Computed values

Calculations on ScGa2AlO6 [Cm] (under biaxial strain of +1.5% in the (100) plane, other dimensions fixed) with PBE yield a calculated smallest direct gap of 2.597 eV.
Calculations on ordered LiGa0.5Al0.5O2 [C2/m] with PBEsol yield a calculated smallest direct gap of 5.011 eV.
With r2SCAN+D3(BJ), we obtain for ordered InSe0.25S0.75 [P1] (+0.75% biaxial strain parallel to (001)) a lattice constant a of 6.091 Å, a lattice constant b of 6.101 Å, a lattice constant c of 6.107 Å, a density of 5.292 g/cm³, a mean distance to the nearest neighbour of 2.569 Å and a shortest distance from Se to its first shell of neighbours of 2.659 Å.
With PBE, we obtain for ordered Mg0.6Zn0.4O [R-3m] (pressurized to 8 GPa) a calculated band gap of 2.48 eV.